Relaxed structures from a DFT study of these cases:
- a regular Si-Si bond with added S near the interface of SiO2 on Si(001)
- a regular Si-Si bond near the interface of SiO2 on Si(001)

They can include metastable forms and reference structures, such as a clean host or a free molecule. Learned potentials proposed many of the starting structures, and made any amorphous part.

A periodic cell (H6O86SSi166), relaxed in r2SCAN:
259
Lattice="12.1738 0 0 0 12.1738 0 -0.3008 0.1299 29.8115" pbc="T T T"
O 1.106 8.341 0.002
Si 9.372 11.255 0.144
O 3.817 1.41 0.172
Si 2.561 9.001 0.443
O 10.305 9.95 0.358
Si 2.274 0.935 0.522
S 8.48 6.566 0.556
Si 11.897 7.625 0.563
Si 5.276 1.982 0.677
Si 11.962 3.883 0.722
Si 4.16 5.549 0.678
Si 7.077 10.735 0.665
Si 9.648 3.147 0.836
O 10.046 0.129 1.177
Si 2.329 11.017 1.69
Si 10.851 9.332 1.804
Si 3.446 7.382 1.932
Si 6.965 8.716 1.889
Si 6.093 0.204 1.965
Si 1.147 2.428 1.961
Si 4.768 3.782 2.042
Si 8.593 4.856 1.985
Si 12.129 5.846 1.994
Si 9.723 1.333 2.252
Si 0.452 10.396 3.095
Si 8.942 9.056 3.219
Si 4.161 11.611 3.17
Si 2.921 3.151 3.345
Si 6.639 4.413 3.282
Si 1.714 6.67 3.332
Si 5.246 8.086 3.312
Si 7.818 0.731 3.445
Si 10.301 5.536 3.421
Si 11.614 1.806 3.483
Si 3.535 1.245 4.593
Si 5.993 6.242 4.627
Si 1.067 8.589 4.562
Si 8.43 10.942 4.62
Si 7.226 2.589 4.714
Si 10.913 3.683 4.741
Si 2.365 4.933 4.747
Si 9.615 7.365 4.712
Si 4.687 9.862 4.684
Si 12.116 12.088 4.702
Si 1.758 0.611 6.024
Si 5.357 1.895 5.985
Si 4.213 5.555 6.033
Si 11.467 7.997 6.014
Si 2.872 9.199 6.002
Si 6.585 10.393 5.998
Si 10.234 11.562 6.022
Si 9.058 3.111 6.076
Si 0.538 4.324 6.089
Si 7.797 6.758 6.053
Si 5.995 0.063 7.351
Si 9.648 1.242 7.377
Si 1.133 2.456 7.384
Si 4.777 3.703 7.38
Si 8.423 4.932 7.418
Si 12.081 6.168 7.393
Si 3.553 7.38 7.37
Si 7.191 8.584 7.402
Si 10.847 9.779 7.422
Si 2.324 10.992 7.416
Si 7.815 0.656 8.733
Si 11.469 1.869 8.741
Si 2.956 3.088 8.739
Si 1.741 6.748 8.745
Si 4.174 11.604 8.732
Si 6.595 4.293 8.763
Si 10.26 5.543 8.758
Si 5.376 7.96 8.761
Si 9.02 9.163 8.778
Si 0.496 10.412 8.774
Si -0.103 0.07 10.127
Si 3.56 1.26 10.095
Si 7.225 2.475 10.116
Si 10.882 3.706 10.108
Si 2.359 4.912 10.105
Si 5.975 6.114 10.132
Si 9.623 7.324 10.142
Si 1.111 8.566 10.098
Si 4.779 9.791 10.108
Si 8.417 11.014 10.107
Si 2.942 9.156 11.44
Si 1.735 0.671 11.477
Si 5.387 1.855 11.451
Si 9.051 3.115 11.474
Si 0.557 4.285 11.471
Si 4.157 5.507 11.518
Si 7.801 6.692 11.514
Si 11.468 7.938 11.463
Si 6.596 10.408 11.47
Si 10.238 11.636 11.468
Si 5.984 0.058 12.839
Si 9.664 1.306 12.83
Si 4.799 3.648 12.85
Si -0.043 6.111 12.812
Si 7.176 8.559 12.799
Si 10.82 9.775 12.778
Si 2.32 10.973 12.772
Si 1.179 2.49 12.891
Si 8.433 4.876 12.925
Si 3.523 7.361 12.854
Si 8.981 9.2 14.133
Si 0.492 10.329 14.098
Si 4.127 11.558 14.142
Si 7.817 0.752 14.173
Si 11.49 1.9 14.21
Si 10.348 5.519 14.19
Si 5.362 7.982 14.177
Si 3.046 3.013 14.288
Si 6.567 4.231 14.289
Si 1.73 6.704 14.253
Si 8.361 11.069 15.45
Si -0.108 12.155 15.429
Si 5.965 6.165 15.507
Si 9.712 7.403 15.451
Si 3.582 1.106 15.641
Si 10.921 3.71 15.628
Si 2.504 4.893 15.6
Si 1.044 8.549 15.571
Si 4.758 9.785 15.562
Si 7.142 2.396 15.76
Si 7.936 6.584 16.665
Si 10.273 11.438 16.737
Si 1.767 0.104 16.82
Si 2.82 9.351 16.845
Si 6.428 10.928 16.786
Si 8.896 3.55 16.885
Si 0.682 4.315 16.917
Si 11.246 8.463 16.904
Si 5.532 1.05 17.014
Si 4.293 5.57 17.037
O 8.298 5.06 17.149
O 10.726 9.957 17.276
O 2.314 10.823 17.345
O 0.389 5.784 17.561
H 4.784 4.34 17.73
H 10.03 0.152 17.906
O 7.826 7.616 17.925
O 1.251 0.772 18.213
O 1.045 3.363 18.2
O 3.054 8.416 18.191
O 6.865 10.154 18.181
O 9.275 3.086 18.413
O 11.357 7.84 18.413
Si 4.125 7.289 18.689
Si 11.733 6.334 18.83
Si 7.008 8.673 18.825
O 10.397 5.457 19.001
O 5.518 8.071 18.993
Si 1.582 2.101 19.055
Si 4.61 1.345 19.221
O 3.194 2.183 19.252
Si 9.685 4.135 19.589
O 4.346 12.019 19.83
O 0.488 6.289 20.133
O 5.618 2.147 20.21
O 3.704 6.704 20.175
O 7.821 8.82 20.208
O 8.381 4.62 20.38
O 0.788 1.989 20.462
O 10.75 3.409 20.528
H 2.169 10.989 20.638
O 6.049 5.698 20.782
O 8.007 1.463 21.057
H 2.409 7.982 21.118
O 8.735 11.14 21.147
Si 3.496 11.397 21.091
O 10.599 0.866 21.158
Si 11.542 2.193 21.204
Si 4.71 6.346 21.422
Si 6.568 2.033 21.515
Si 7.273 4.92 21.489
Si 8.146 9.686 21.533
Si 0.575 6.874 21.633
Si 9.113 0.444 21.658
O 4.254 10.123 21.746
O 1.702 8.022 21.77
O 11.317 7.51 22.012
O 6.759 3.52 22.127
O 3.372 0.385 22.218
O 5.092 7.698 22.207
O 4.054 5.255 22.417
O 6.77 9.805 22.362
O 9.243 8.985 22.465
O 5.891 1.079 22.647
O 0.862 5.602 22.595
Si 5.281 9.247 22.624
O 11.793 2.632 22.742
O 7.814 5.865 22.689
Si 4.37 1.145 23.232
O 3.946 2.698 23.235
O 9.977 4.541 23.173
Si 10.427 8.174 23.169
O 9.002 0.566 23.272
Si 3.912 4.239 23.673
Si 8.962 5.631 23.805
Si 11.009 3.501 23.861
O 9.754 7.009 24.096
O 11.369 9.105 24.109
Si 1.105 5.301 24.157
O 5.042 9.371 24.227
O 11.277 0.224 24.432
O 2.478 4.497 24.365
Si 9.832 0.928 24.603
O 4.283 0.431 24.692
O -0.091 4.353 24.724
O 10.112 2.515 24.78
O 5.045 4.492 24.809
O 1.181 6.711 24.933
O 1.717 12.038 24.888
O 8.326 5.05 25.162
O 4.845 7.018 25.285
Si 5.483 8.486 25.513
Si 0.239 12.155 25.541
O 7.11 8.445 25.678
Si 11.234 9.376 25.709
Si 3.087 12.278 25.737
O 9.047 0.398 25.895
O 9.634 9.481 25.908
Si 4.987 5.583 26.01
O -0.175 10.723 26.207
Si 1.132 7.378 26.406
O 0.305 1.283 26.537
O 11.873 8.131 26.534
O 2.289 8.5 26.54
Si 8.217 9.177 26.612
O 2.904 1.391 26.711
Si 7.822 4.959 26.682
O 3.245 11.007 26.715
O 6.377 5.669 26.839
O 4.845 9.052 26.883
O 3.745 5.227 26.976
O 7.593 10.623 26.991
O 7.527 3.442 27.128
Si 8.312 12.057 27.225
Si 3.339 9.494 27.268
Si 1.539 1.906 27.427
O 1.692 3.526 27.532
O 1.329 6.168 27.471
O 8.987 5.657 27.595
O 7.219 0.956 27.731
Si 2.386 4.977 27.823
O 8.609 8.249 27.884
Si 7.287 2.44 28.371
O 9.373 11.874 28.431
Si 9.269 6.935 28.545
O 1.261 1.216 28.87
O 3.107 9.408 28.871
O 10.777 7.231 29.022
H -0.112 4.275 29.131
O 5.907 2.616 29.215
H 6.009 10.702 29.213
O 8.579 2.678 29.317
O 2.769 5.106 29.393
Si 6.17 7.588 29.627
O 5.211 6.224 29.755

A periodic cell (H6O86SSi166, charge +1, net moment 1 μB), relaxed in r2SCAN:
259
Lattice="12.1738 0 0 0 12.1738 0 -0.3008 0.1299 29.8115" pbc="T T T"
Si 6.463 7.415 0.001
Si 9.382 11.27 0.118
O 3.816 1.411 0.159
Si 2.551 9.006 0.424
O 10.282 9.948 0.359
Si 2.272 0.936 0.508
S 8.456 6.556 0.637
Si 11.883 7.652 0.56
Si 7.076 10.797 0.619
Si 5.27 1.989 0.661
Si 11.966 3.884 0.7
Si 4.132 5.528 0.679
Si 9.66 3.134 0.823
O 10.054 0.136 1.154
Si 2.333 11.02 1.677
Si 10.865 9.364 1.807
Si 1.146 2.428 1.948
Si 3.424 7.376 1.909
Si 6.986 8.855 1.938
Si 6.087 0.226 1.966
Si 4.767 3.774 2.043
Si 8.587 4.791 2.026
Si 12.122 5.851 1.965
Si 9.737 1.328 2.245
Si 0.467 10.409 3.095
Si 8.988 9.076 3.245
Si 4.162 11.611 3.159
Si 2.916 3.147 3.339
Si 6.629 4.383 3.303
Si 1.702 6.665 3.326
Si 5.242 8.046 3.284
Si 7.829 0.731 3.436
Si 10.31 5.529 3.416
Si 11.623 1.804 3.477
Si 3.539 1.242 4.589
Si 6.006 6.226 4.629
Si 1.07 8.59 4.551
Si 8.434 10.959 4.634
Si 7.23 2.569 4.729
Si 10.92 3.677 4.738
Si 2.365 4.93 4.74
Si 9.623 7.354 4.717
Si 4.711 9.857 4.657
Si -0.047 12.093 4.702
Si 1.768 0.61 6.024
Si 5.357 1.885 5.989
Si 4.212 5.552 6.029
Si 11.478 7.995 6.013
Si 2.889 9.185 5.982
Si 6.592 10.388 6
Si 10.25 11.564 6.026
Si 9.066 3.108 6.077
Si 0.543 4.321 6.088
Si 7.804 6.756 6.058
Si 5.998 0.057 7.355
Si 9.656 1.241 7.379
Si 1.142 2.454 7.384
Si 4.784 3.701 7.377
Si 8.429 4.928 7.42
Si 12.088 6.165 7.392
Si 3.562 7.377 7.368
Si 7.199 8.582 7.405
Si 10.856 9.776 7.421
Si 2.343 10.985 7.401
Si 7.822 0.654 8.732
Si 11.479 1.867 8.74
Si 2.964 3.088 8.738
Si 1.749 6.746 8.743
Si 4.18 11.599 8.734
Si 6.6 4.291 8.762
Si 10.267 5.542 8.757
Si 5.382 7.958 8.763
Si 9.029 9.163 8.779
Si 0.513 10.406 8.764
Si -0.089 0.066 10.121
Si 3.567 1.259 10.093
Si 7.231 2.473 10.115
Si 10.89 3.704 10.107
Si 2.368 4.912 10.105
Si 5.981 6.112 10.133
Si 9.63 7.323 10.141
Si 1.12 8.564 10.096
Si 4.787 9.789 10.111
Si 8.425 11.014 10.107
Si 2.949 9.155 11.441
Si 1.743 0.671 11.476
Si 5.393 1.854 11.452
Si 9.059 3.114 11.471
Si 0.565 4.286 11.469
Si 4.165 5.506 11.519
Si 7.809 6.692 11.514
Si 11.476 7.938 11.461
Si 6.605 10.41 11.471
Si 10.25 11.636 11.464
Si 5.992 0.06 12.841
Si 9.674 1.308 12.829
Si -0.036 6.112 12.809
Si 7.183 8.56 12.797
Si 10.828 9.776 12.775
Si 2.329 10.974 12.77
Si 1.186 2.491 12.888
Si 4.806 3.647 12.852
Si 8.442 4.875 12.923
Si 3.531 7.36 12.855
Si 8.988 9.205 14.129
Si 0.5 10.331 14.094
Si 4.135 11.557 14.143
Si 7.827 0.757 14.174
Si 11.498 1.907 14.211
Si 10.355 5.522 14.189
Si 5.371 7.983 14.177
Si 3.049 3.014 14.288
Si 6.578 4.23 14.287
Si 1.735 6.703 14.251
Si 9.717 7.408 15.446
Si 8.366 11.071 15.448
Si -0.1 12.159 15.424
Si 5.974 6.164 15.501
Si 3.588 1.106 15.64
Si 10.932 3.72 15.631
Si 2.507 4.894 15.6
Si 1.051 8.551 15.565
Si 4.765 9.783 15.564
Si 7.157 2.402 15.766
Si 7.941 6.591 16.663
Si 10.279 11.446 16.731
Si 1.772 0.102 16.819
Si 2.825 9.347 16.845
Si 6.434 10.93 16.787
Si 8.912 3.563 16.895
Si 0.689 4.324 16.93
Si 11.252 8.469 16.896
Si 5.54 1.053 17.009
Si 4.3 5.572 17.024
O 8.318 5.074 17.156
O 10.735 9.965 17.266
O 2.319 10.821 17.343
O 0.408 5.788 17.588
H 4.788 4.339 17.714
H 10.037 0.16 17.898
O 7.826 7.628 17.917
O 1.254 0.768 18.212
O 1.046 3.359 18.203
O 3.047 8.412 18.191
O 6.868 10.161 18.185
O 9.301 3.111 18.423
O 11.364 7.855 18.406
Si 4.122 7.281 18.683
Si 7.001 8.674 18.821
Si 11.757 6.361 18.852
O 5.511 8.075 18.98
Si 1.585 2.096 19.055
O 10.429 5.479 19.053
Si 4.615 1.347 19.215
O 3.197 2.177 19.248
Si 9.702 4.151 19.61
O 4.355 12.016 19.824
O 0.531 6.382 20.145
O 3.718 6.651 20.14
O 5.619 2.148 20.207
O 7.808 8.812 20.21
O 8.394 4.629 20.398
O 0.793 1.981 20.464
O 10.759 3.41 20.548
H 2.176 10.985 20.623
O 6.054 5.696 20.8
O 8.005 1.451 21.043
O 10.602 0.856 21.143
O 8.736 11.126 21.143
Si 3.504 11.4 21.081
Si 11.546 2.182 21.205
H 2.095 8.516 21.276
Si 4.694 6.34 21.409
Si 6.572 2.027 21.509
Si 7.276 4.917 21.502
Si 8.134 9.678 21.533
Si 9.114 0.434 21.64
Si 0.606 6.881 21.673
O 4.231 10.114 21.748
O 11.349 7.553 22.021
O 1.825 7.902 21.961
O 6.769 3.509 22.131
O 3.365 0.382 22.209
O 5.087 7.692 22.196
O 4.052 5.248 22.417
O 6.756 9.806 22.361
O 9.227 8.972 22.47
O 5.89 1.07 22.638
O 0.832 5.58 22.607
Si 5.269 9.236 22.616
O 7.814 5.849 22.716
O 11.793 2.606 22.751
Si 4.37 1.137 23.221
O 3.943 2.688 23.234
O 9.983 4.524 23.192
Si 10.424 8.18 23.172
O 9.007 0.56 23.255
Si 3.915 4.23 23.664
Si 8.975 5.625 23.814
Si 11.015 3.479 23.869
O 9.775 7 24.093
O 11.324 9.126 24.144
Si 1.104 5.276 24.163
O 5.029 9.362 24.226
O 11.276 0.194 24.43
O 2.486 4.489 24.37
Si 9.835 0.912 24.585
O 4.278 0.416 24.679
O -0.081 4.321 24.739
O 10.118 2.493 24.789
O 5.051 4.472 24.808
O 1.175 6.689 24.938
O 1.712 11.988 24.904
O 8.357 5.074 25.197
O 4.837 7 25.26
Si 5.475 8.464 25.496
Si 0.232 12.13 25.545
O 7.104 8.434 25.667
Si 11.224 9.36 25.747
Si 3.093 12.248 25.728
O 9.034 0.375 25.869
Si 4.982 5.571 25.995
O 9.633 9.412 26.027
O -0.199 10.715 26.241
Si 1.141 7.359 26.404
O 0.302 1.27 26.526
O 2.304 8.477 26.537
O 11.89 8.117 26.552
Si 8.169 9.177 26.635
O 2.903 1.355 26.711
Si 7.813 4.98 26.695
O 3.293 10.975 26.7
O 6.364 5.686 26.844
O 4.866 8.989 26.906
O 3.749 5.22 26.975
O 7.556 10.634 26.978
O 7.527 3.462 27.14
Si 8.3 12.059 27.199
Si 3.357 9.467 27.26
Si 1.538 1.885 27.411
O 1.698 3.506 27.52
O 1.333 6.154 27.48
O 7.218 0.962 27.722
O 8.939 5.695 27.655
Si 2.387 4.956 27.807
O 8.418 8.267 27.975
Si 7.287 2.444 28.364
O 9.37 11.864 28.401
Si 9.201 6.99 28.575
O 1.254 1.207 28.861
O 3.121 9.392 28.866
O 10.703 7.31 29.032
H -0.117 4.269 29.105
O 5.908 2.623 29.209
H 5.989 10.688 29.193
O 8.579 2.663 29.316
O 2.774 5.075 29.383
O 5.202 6.227 29.75
O 0.792 8.483 29.796

A periodic cell (H6O86SSi166, charge -1, net moment 1 μB), relaxed in r2SCAN:
259
Lattice="12.1738 0 0 0 12.1738 0 -0.3008 0.1299 29.8115" pbc="T T T"
O 3.781 1.364 0.185
O 5.764 6.019 0.221
Si 9.353 11.238 0.18
Si 2.521 8.966 0.394
O 10.372 10.009 0.423
Si 2.224 0.924 0.521
Si 11.83 7.617 0.559
Si 5.26 1.895 0.671
Si 11.873 3.877 0.718
Si 4.273 5.52 0.731
Si 7.078 10.569 0.704
Si 9.516 3.224 0.829
Si 7.152 6.676 0.846
O 9.917 0.188 1.187
Si 2.289 10.985 1.667
Si 1.073 2.414 1.95
Si 8.373 4.965 1.931
Si 3.442 7.362 1.905
Si 10.867 9.336 1.856
Si 6.07 0.098 1.962
Si 12.076 5.838 1.978
Si 4.742 3.688 2.071
Si 7.034 8.634 2.119
Si 9.624 1.398 2.258
Si 0.449 10.385 3.125
Si 4.114 11.575 3.166
Si 2.859 3.109 3.338
Si 10.182 5.561 3.341
Si 1.684 6.65 3.302
Si 9 9.083 3.335
Si 6.59 4.314 3.36
Si 5.187 8.037 3.385
Si 7.756 0.716 3.463
Si 11.54 1.806 3.474
Si 3.485 1.213 4.596
Si 1.053 8.56 4.567
Si 10.83 3.707 4.691
Si 2.321 4.911 4.733
Si 5.937 6.173 4.67
Si 4.645 9.851 4.712
Si 8.4 10.967 4.672
Si 12.072 12.093 4.702
Si 7.153 2.526 4.786
Si 9.599 7.332 4.759
Si 1.713 0.594 6.032
Si 5.288 1.848 6.029
Si 11.459 7.968 6.035
Si 2.839 9.17 6.03
Si 6.548 10.375 6.026
Si 9.019 3.091 6.082
Si 0.473 4.316 6.06
Si 4.15 5.517 6.063
Si 7.754 6.731 6.073
Si 10.216 11.559 6.053
Si 5.953 0.035 7.386
Si 9.626 1.239 7.397
Si 1.09 2.453 7.373
Si 4.729 3.674 7.404
Si 8.39 4.909 7.432
Si 12.061 6.143 7.408
Si 3.52 7.354 7.393
Si 7.158 8.561 7.416
Si 10.825 9.757 7.432
Si 2.288 10.976 7.424
Si 7.788 0.642 8.745
Si 11.447 1.86 8.755
Si 2.907 3.07 8.752
Si 6.56 4.272 8.772
Si 10.233 5.523 8.767
Si 1.711 6.725 8.767
Si 5.346 7.936 8.777
Si 8.994 9.143 8.786
Si 0.469 10.392 8.788
Si 4.132 11.579 8.755
Si 12.051 0.057 10.137
Si 3.525 1.245 10.11
Si 7.202 2.46 10.129
Si 10.862 3.695 10.123
Si 2.333 4.895 10.127
Si 5.952 6.095 10.148
Si 1.084 8.548 10.116
Si 4.75 9.768 10.128
Si 8.398 10.998 10.114
Si 9.602 7.307 10.152
Si 1.71 0.655 11.496
Si 5.363 1.84 11.459
Si 9.031 3.1 11.482
Si 0.533 4.269 11.49
Si 4.136 5.49 11.532
Si 7.782 6.675 11.524
Si 11.445 7.92 11.479
Si 2.917 9.137 11.459
Si 6.577 10.392 11.477
Si 10.22 11.618 11.474
Si 9.651 1.291 12.834
Si -0.059 6.097 12.829
Si 7.162 8.546 12.806
Si 10.806 9.763 12.792
Si 2.302 10.96 12.786
Si 5.971 12.22 12.843
Si 1.158 2.476 12.908
Si 4.786 3.634 12.855
Si 8.423 4.864 12.935
Si 3.507 7.344 12.867
Si 8.967 9.186 14.146
Si 0.477 10.318 14.117
Si 4.116 11.546 14.146
Si 7.808 0.741 14.18
Si 11.47 1.877 14.228
Si 10.336 5.501 14.21
Si 5.349 7.973 14.186
Si 3.035 2.997 14.29
Si 6.555 4.222 14.292
Si 1.716 6.689 14.269
Si 5.962 6.158 15.509
Si 9.711 7.393 15.466
Si 8.354 11.06 15.457
Si -0.117 12.142 15.457
Si 3.575 1.097 15.643
Si 10.903 3.687 15.643
Si 2.502 4.877 15.601
Si 1.037 8.54 15.583
Si 4.749 9.779 15.572
Si 7.14 2.393 15.762
Si 7.93 6.582 16.671
Si 1.77 0.098 16.834
Si 6.418 10.933 16.784
Si 10.26 11.421 16.755
Si 8.878 3.55 16.908
Si 0.676 4.292 16.902
Si 11.245 8.455 16.92
Si 2.813 9.348 16.853
Si 5.531 1.055 17.005
Si 4.292 5.561 17.035
O 8.284 5.061 17.176
O 10.71 9.942 17.31
O 2.305 10.815 17.37
O 0.364 5.774 17.51
H 4.79 4.345 17.748
H 10.009 0.132 17.925
O 7.827 7.625 17.926
O 1.287 0.785 18.233
O 1.042 3.376 18.215
O 3.052 8.412 18.2
O 6.855 10.166 18.186
O 9.236 3.096 18.448
O 11.383 7.829 18.431
Si 4.132 7.286 18.677
Si 11.75 6.311 18.807
Si 7.007 8.683 18.817
O 10.406 5.452 19.001
O 5.522 8.071 18.99
Si 1.607 2.122 19.062
Si 4.63 1.383 19.207
O 3.219 2.231 19.262
Si 9.691 4.142 19.607
O 4.347 12.061 19.817
O 0.552 6.211 20.079
O 5.662 2.155 20.202
O 3.727 6.696 20.166
O 7.824 8.844 20.2
O 0.822 1.999 20.477
O 10.772 3.402 20.518
O 8.432 4.657 20.454
H 2.188 11.02 20.662
O 6.095 5.726 20.807
O 8.068 1.515 21.078
H 2.405 7.976 21.069
Si 3.531 11.413 21.08
O 10.639 0.867 21.19
Si 11.572 2.204 21.211
O 8.719 11.177 21.153
Si 4.732 6.355 21.412
Si 6.609 2.051 21.508
Si 7.3 4.942 21.541
Si 8.176 9.699 21.521
Si 0.601 6.82 21.57
O 4.324 10.12 21.648
Si 9.143 0.463 21.68
O 1.688 8.005 21.711
O 11.303 7.403 21.889
O 6.766 3.533 22.14
O 5.095 7.705 22.208
O 3.443 0.347 22.262
O 4.063 5.253 22.385
O 9.337 9.015 22.387
O 6.821 9.768 22.395
O 5.957 1.07 22.633
O 0.902 5.584 22.573
Si 5.3 9.259 22.591
O 11.82 2.677 22.74
O 7.803 5.86 22.781
Si 10.507 8.159 23.06
Si 4.448 1.141 23.241
O 4.015 2.691 23.206
O 9.999 4.585 23.194
O 9.038 0.564 23.299
Si 3.948 4.232 23.638
Si 11.035 3.538 23.861
Si 8.999 5.673 23.857
O 11.586 9.036 23.911
Si 1.154 5.291 24.135
O 9.798 7.068 24.051
O 4.982 9.438 24.177
O 2.506 4.447 24.325
O 11.365 0.311 24.38
Si 9.897 0.957 24.606
O 4.399 0.481 24.729
O -0.058 4.379 24.725
O 10.134 2.551 24.771
O 5.087 4.526 24.756
O 1.841 12.156 24.836
O 1.269 6.696 24.908
O 4.956 7.069 25.208
O 8.451 5.122 25.269
Si 5.533 8.562 25.432
O 7.167 8.591 25.41
O 9.769 9.813 25.409
Si 11.37 9.453 25.476
Si 0.351 12.239 25.464
Si 3.18 0.153 25.75
O 9.171 0.448 25.94
Si 5.035 5.635 25.941
O -0.008 10.757 26.043
Si 8.452 9.236 26.17
Si 1.181 7.418 26.352
O -0.236 8.221 26.395
O 0.393 1.345 26.488
O 2.368 8.512 26.467
Si 7.828 4.932 26.746
O 3.302 11.021 26.691
O 2.983 1.417 26.752
O 6.39 5.67 26.816
O 4.921 9.07 26.847
O 3.747 5.324 26.855
O 9.224 8.034 26.93
O 7.816 10.543 26.906
O 7.474 3.397 27.102
Si 3.398 9.499 27.233
Si 8.403 12.026 27.217
Si 1.602 1.956 27.428
O 1.772 3.581 27.543
O 1.357 6.231 27.463
O 7.245 0.882 27.689
Si 2.451 5.053 27.786
O 8.897 5.559 27.817
Si 9.222 7.104 28.243
Si 7.257 2.373 28.34
O 9.393 11.859 28.475
O 1.253 1.258 28.849
O 3.09 9.382 28.824
H -0.171 4.26 29.129
O 10.583 7.256 29.097
S 7.549 7.998 29.069
O 5.862 2.505 29.175
O 8.519 2.653 29.309
O 2.971 5.204 29.312
H 5.981 10.523 29.272
O 0.749 8.445 29.776
